Simulation summary

Task: estimate the r2SCAN+U+rVV10 result for Ca$_{3}$MnO$_{2}$(OH)$_{5}$ (#2).
Answer: maximum local magnetic moment 3.31 μB, magnetic polarization J 0.00 T and min(E$_{non}$-FM) − E$_{FM}$ -21.5 meV per magnetic atom